Simulation summary

We ran harmonic transition-state theory on rev-vdW-DF2 on H atom transfer from adsorbed Ta(CH3)2 to the Si-terminated TaSi2(10-12) surface, leaving Ta(CH2)(CH3)* (remark: this method missed its lab check on barriers; the barrier may be too low, as DFT didn't follow the whole path) and found that its log10 of the forward rate constant in s⁻¹ at 200 °C is 6.1, its log10 of the forward rate constant in s⁻¹ at 300 °C is 7.4, its log10 of the forward rate constant in s⁻¹ at 400 °C is 8.2 and its log10 of the reverse rate coefficient in s⁻¹ per surface site at 300 °C, for unit coverages of the reacting species is 3.4.
We ran transition-state theory on r²SCAN+rVV10 on the reaction AcOH → OAc* + H* (by O-H scission; AcOH = acetic acid) on bare Ru(0001) (1.01 nm² cell, gas at 10 Pa) (remark: this method missed its lab check on sticking probabilities; with estimated vibrations) and found that its Arrhenius activation energy at 250 °C, relative to the adsorbed state is 0.24 eV, its base-10 logarithm of the Arrhenius A factor for reaction from the adsorbed precursor state in s⁻¹ at 250 °C is 12.8, its log10 of the rate constant from the adsorbed state in s⁻¹ at 250 °C is 10.6, its lg(k_rev/s⁻¹), T = 250 °C is 0.3 and its log10 of the reaction probability at 250 °C is 0.0.
When the gas-phase ion-pair formation e⁻ + Zr(MeCp)2Me(OMe) → Zr(MeCp)2Me⁺ + OCH3⁻ + e⁻ is calculated with PBE0-D3(BJ)//ωB97X-D3(BJ) (remark: not checked against measurements), the Eth (thermochemical, 0 K) is 8.30 eV.
When gaseous GaF2Cl (name: chlorodifluorogallium) is calculated with ωB97M-V//ωB97X-D3(BJ) (remark: not checked against measurements), the adiabatic ionisation energy is 12.20 eV, the vertical electron affinity is 0.53 eV, the adiabatic EA is 1.87 eV and the anion vertical electron detachment energy (VEDE) is 3.22 eV.
When an N atom (in C4H12NSi; bonded to 2 C and Si, and to Hf of the surface) of the adsorbed product of the step O-H* + SiMe2(NMe2)2 → O-SiMe2(NMe2)* + HNMe2 on hydroxylated monoclinic HfO2(-111), with 2.3 terminal OH and 2.3 bridging OH per nm² (coverage 0.76 per nm²) is calculated with r²SCAN+rVV10 (remark: the product may have lower forms), the minimum N–C bond length is 1.48 Å, the longest N-C bond distance is 1.49 Å, the interatomic distance between bonded N and Si atoms is 1.82 Å, the r(N_ads–Hf_surf) is 2.59 Å and the height h above the top non-H atom of the adsorbate-free slab is 0.8 Å.
We ran PW6B95-D3(BJ)//ωB97X-D3(BJ) on the gas-phase ligand exchange Ir(EtCp)(chd) + AlH3 → IrH(chd) + AlH2(EtCp) (chd: 1,3-cyclohexadiene) (remark: not checked against measurements) and found that its H(products) − H(reactants) at 298 K is 150.6 kJ/mol.
We ran r²SCAN+rVV10 on the reaction Ga(CH3)3(g) → Ga(CH3)2* + CH3* (dissociative adsorption; Ga(CH3)2 goes to the N atom and CH3 to the Al atom) at two bonded surface atoms (bare Al and bare N) on bare AlN(10-10) (surface cell area 1.23 nm²) and found that its change in zero-point energy from the separated reactants to the product is 0.04 eV.
We ran r²SCAN+rVV10//rev-vdW-DF2 on chain-C6 adsorbed on Ni-terminated δ-Ni2Si(100) (axes b < a < c) (chain-C6: a chain of bare carbon atoms) (remark: the same calculation in rev-vdW-DF2 missed its lab check) and found that its ΔE_form (ref. CH4(g) and H2(g)) is 12.41 eV.
When the gas-phase dissociation ZrF4(SMe2)⁻ (in loosely held pieces) → ZrF4⁻ + Me2S is calculated with ωB97M-V//ωB97X-D3(BJ) (remark: not checked against measurements), the dissociation energy (T = 0 K) is 0.78 eV.
When a substitutional fluorine impurity (F_O) in amorphous In-Ga-Zn-O of composition In:Ga:Zn = 2:2:1 (O site, original bond lengths Ga–O 1.93 Å, In–O 2.09 and 2.15 Å, Zn–O 2.15 Å, EF at the CBM, referenced to ½F2 and ½O2) is calculated with DD-PBE0 (remark: a learned potential made the glass; not checked against measurements; one site in one model), the defect formation energy, q = +1 is -0.56 eV.
We ran HSE06 on r²SCAN geometries on an O atom (bonded to 2 Ga and 1 Zn; 3.83 Å from the defect) at interstitial H (charge -1; as H on metal; nearest metals Zn at 1.6 Å, Zn at 1.8 Å, Zn at 3.3 Å, Ga at 3.4 Å and Ga at 3.7 Å) in InGaZnO4 in a low-density amorphous state at 5.24 g/cm³ (remark: such values missed their lab check; a learned potential made the glass; usually not the lowest form at this charge) and found that its NQCC C_Q for ¹⁷O is 4.64 MHz.
We ran rev-vdW-DF2//r²SCAN+rVV10 on CH4 adsorbed on amorphous SiO2 with 4.1 OH per nm² (coverage 0.69 per nm², intact) (remark: the same calculation in r2SCAN+rVV10 missed its lab check; one small patch, and a learned potential made the glass; the surface is metastable, as it has a lower form) and found that its adsorbate binding energy Eb (more negative = stronger binding) is -0.20 eV.
When the reaction GeH2* → GeH* + H* (decomposition of an adsorbed fragment; the group's H moves to a surface Si atom that is two bonds from its site) bridging the two atoms of one dimer (Si and Si) on otherwise clean Si0.5Ge0.5(001)-(2×1) coherently strained to Si (−2.0% strain) (surface cell area 2.36 nm²) is calculated with HSE06-D3(BJ)//r²SCAN+rVV10 (remark: r2SCAN+rVV10 missed its lab check on barriers; one random arrangement of the alloy), the reaction barrier is 0.98 eV and the reverse activation energy is 1.03 eV.
When Nb3Be2 (space group No. 127) ((110)-oriented single crystal, current direction [001], completely diffuse boundary scattering at the surfaces) is calculated with r²SCAN + a Boltzmann size-effect model (remark: not checked against measurements; its bulk resistivity comes from a calculation that missed its lab check), the 295 K resistivity of a 5 nm-thick film is 34.0 μΩ cm, the 295 K resistivity of a 10 nm-thick film is 31.5 μΩ cm and the 295 K resistivity of a 20 nm-thick film is 30.3 μΩ cm.
When the polar Pca2₁ phase of Hf0.5Zr0.5O2 with 3.12 cat.% La and 3.12 cat.% Ta (unstressed, one Hf15Zr15LaTaO64 SQS, uniform polarization inversion, polar → tetragonal → reversed polar) is calculated with r²SCAN+rVV10, the transition-state volume per cation is 33.90 Å3 and the theoretical Eg (at the transition state) is 4.3 eV.
When the aqueous equilibrium [MoO3F(H2O)]⁻ + HF ⇌ [MoO2F2(OH)]⁻ + H2O is calculated with ωB97M-V/C-PCM//B3LYP-D4 with no outer waters (remark: not checked against measurements, and ωB97M-V/SMD's mean absolute error on binding constants is 8.1 log units), the log10 equilibrium constant (25 °C) is 6.9.
We ran CCSD(T)//ωB97X-D3(BJ) on AsFBr2 → AsBr2 + F (gas phase) (remark: not checked against measurements) and found that its BDE(0 K) is 4.44 eV.
When CCHCHCCCHCC(ads) → CCHCHCCCHC(ads) + C(ads) on Ir(211) is calculated with optB88-vdW//rev-vdW-DF2 (remark: the same calculation in rev-vdW-DF2 missed its lab check), the forward barrier Ea,fwd, referenced to the adsorbed reactant is 1.35 eV.
When the gas-phase protolysis Al(CH3)2Cl + N2H4 → Al(NH2NH)(CH3)2 + HCl is calculated with ωB97M-V//ωB97X-D3(BJ), the H(products) − H(reactants) at 298 K is 71.6 kJ/mol, the ΔrG(100 °C, 1 bar) is 80.4 kJ/mol, the ΔrG(200 °C, 1 bar) is 82.2 kJ/mol, the ΔrG(300 °C, 1 bar) is 83.7 kJ/mol and the ΔrG(400 °C, 1 bar) is 85.0 kJ/mol.
When the third transition state in the aqueous cleavage of the Ga-O bond of Ga(OH)2(H2O)-OSi(OH)3 (a cluster model of a silicate of Ga) by HF with H3O⁺ (3 further explicit waters, etchant at 1 mol/L, its parts already together, a path on which the metal first binds the new group; at this point: Ga-O breaks) is calculated with B3LYP-D4/C-PCM, the distance between the central Ga and the leaving O is 2.589 Å and the imag. freq. (abs. value) is 76 1/cm.
When the gas-phase dissociative electron attachment e⁻ + 4-FC6H4NH2 → C6H4F⁻ (SMILES Fc1cc[c]cc1) + NH2 (parent molecule: 4-fluoroaniline) is calculated with CCSD(T)//ωB97X-D3(BJ) (remark: not checked against measurements), the Eth (thermochemical, 0 K) is 3.05 eV.
When [In(C7H5O3)(OH)(H2O)4]+ (solvent: water) (octahedral, singlet, ligand bound by 1 carboxyl O, protonated at phenolic O; ligand, in any protonation state: salicylate) is calculated with ωB97M-V/SMD//B3LYP-D4 with no outer waters, the ligand carboxyl O–In Wiberg bond order is 0.39, the bond order between indium and coordinated OH⁻ from Wiberg analysis is 0.61, the smallest Wiberg bond order among the In–OH2 bonds is 0.27 and the maximum In–OH₂ Wiberg bond index is 0.30.
When Sn on Al's site in alpha-Al2O3 (space group R-3c) (charge 0, spin 1/2, about C3 symmetry, nucleus: O with 4 Al at 1.86 to 2.01 Å, 3.2 Å from the atom with the most spin, mean of 3 alike) is calculated with HSE (remark: this charge is never the stable one), the PAW-sphere p spin population of the atom is 0.003 electrons.
When an O vacancy (V_O) in m-ZrO2 (charge 0, on the O site with 4 Zr at 2.15 to 2.27 Å, atom: O with 4 Zr at 2.12 to 2.34 Å, 2.5 Å from the defect) is calculated with PBEsol ΔSCF on r²SCAN geometries (remark: such values missed their lab check), the O 1s BE shift referenced to the same crystallographic site in the pristine host is 0.10 eV and the O 1s XPS chemical shift vs. the mean of all oxygen sites in the defect-free crystal is 0.32 eV.
When aqueous [GeCl3(OH)] (tetrahedral, singlet) is calculated with B3LYP-D4/C-PCM with no outer waters, the O–H bond length for the most positively charged H is 0.975 Å, the E_ZPE is 45.7 kJ/mol and the Ge coordination number is 4.
We ran PBEsol ΔSCF on r²SCAN+rVV10 geometries on an O atom (bonded to H and C, and to Al of the surface) of intact adsorbed iPrOH on bare NiAl(110) (coverage 1.08 per nm²) (remark: its lab check passed, but had no case like this) and found that its binding energy of the O 1s photoemission line (zero at the Fermi level, calibrated using one measured line) is 533.63 eV.
We ran DD-r²SCAN on W on the Ga site (W_Ga) in monoclinic Ga2O3 (Ga site surrounded by 6 O atoms averaging 2.00 Å away, m_tot(q = +3) = 0 μB, m_tot(q = +2) = 1 μB) (remark: such barriers missed their lab check, and real ones can be far lower) and found that its Eb (Marcus), electron capture, q = +3 is 0.72 eV.
We ran r²SCAN+rVV10 on wurtzite Al0.75Sc0.25N with Mg on 4.17% of the cation sites and O on 4.17% of the anion sites (fully relaxed, single Al34Sc12Mg2N46O2 SQS) and found that its mean qB(Al) is 2.50 e, its mean qB(Sc) is 1.89 e, its mean qB(Mg) is 1.70 e, its mean qB(N) is -2.34 e and its mean qB(O) is -1.64 e.
We ran HSE06 at r²SCAN's lattice on C on O's site next to interstitial H in bixbyite In2O3 (space group Ia-3) (charge +1, C1 symmetry, local vibrational mode: the highest of 6, mainly a stretch of C-H) and found that its harmonic wavenumber ν̃ is 2894 1/cm.
We ran HSE06-D3(BJ)//r²SCAN+rVV10 on the reaction Sn* + 4 F* + 2 H2(g) → Sn vacancy + SnH2F2(g) + 2 HF(g) at a top Sn atom (originally bonded to 5 O and 1 F) on SnO2(110) (rutile, fluorinated, F coverage 9.3 nm⁻²) (surface unit cell of 1.29 nm²) (remark: r2SCAN+rVV10 missed its lab check on which materials etch; sensitive to the slab's thickness) and found that its ΔE_rxn per atom removed (overall reaction) is 5.91 eV.
We ran LDA on (La, Ta)-codoped t-ZrO2 (P42/nmc) with dopants on 12.5% and 12.5% of cation sites, respectively (fully relaxed, single Zr24La4Ta4O64 SQS) (remark: not checked against measurements) and found that its shortest pseudocubic lattice parameter is 5.107 Å, its intermediate pseudocubic lattice parameter is 5.120 Å and its pseudocubic long-axis length is 5.156 Å.
When a single gas-phase pair of neutral Ni and In atoms (lowest-energy electronic solution found, vs. two non-interacting atoms) is calculated with scalar-relativistic MP2 (remark: not checked against measurements), the energy relative to the separated atoms at R = 0.8 Å is 382.2 eV, the energy relative to the separated atoms at R = 0.9 Å is 240.7 eV, the energy relative to the separated atoms at R = 1 Å is 153.3 eV, the energy relative to the separated atoms at R = 1.1 Å is 97.73 eV, the energy relative to the separated atoms at R = 1.2 Å is 60.99 eV and the energy relative to the separated atoms at R = 1.3 Å is 37.29 eV.